Calculated properties

gas-phase reaction Sn(NH2)(NMe2)3 → Sn(NMe2)3 + NH2 / PBE0-D3(BJ) / Sn-N bond length to the leaving ligand in the reactant: 2.030 Å / overall Wiberg-Mayer bond order between the leaving ligand and the rest of the complex: 0.82 / inverse compliance constant of the breaking bond: 256 N/m / net Bader charge on the leaving group in the reactant: -0.53 e / electronic dissociation energy with fragments kept at their geometries in the reactant: 323 kJ/mol
the gas-phase reaction Sn(NH2)2 → Sn(NH2) + NH2 / PBE0-D3(BJ) / Sn-N bond length to the leaving ligand in the reactant: 2.021 Å / overall Wiberg-Mayer bond order between the leaving ligand and the rest of the complex: 1.02 / inverse compliance constant of the breaking bond: 298 N/m / net Bader charge on the leaving group in the reactant: -0.57 e / electronic dissociation energy with fragments kept at their geometries in the reactant: 326 kJ/mol
the gas-phase reaction SnH(NMe2)3 → SnH(NMe2)2 + NMe2 / PBE0-D3(BJ) / Sn-N bond length to the leaving ligand in the reactant: 2.024 Å / overall Wiberg-Mayer bond order between the leaving ligand and the rest of the complex: 0.79 / inverse compliance constant of the breaking bond: 258 N/m / net Bader charge on the leaving group in the reactant: -0.55 e / electronic dissociation energy with fragments kept at their geometries in the reactant: 259 kJ/mol
gas-phase reaction SnH2(NH3) → SnH2 + NH3 / PBE0-D3(BJ) / Sn-N bond length to the leaving ligand in the reactant: 2.390 Å / overall Wiberg-Mayer bond order between the leaving ligand and the rest of the complex: 0.44 / inverse compliance constant of the breaking bond: 74 N/m / net Bader charge on the leaving group in the reactant: 0.11 e / electronic dissociation energy with fragments kept at their geometries in the reactant: 98 kJ/mol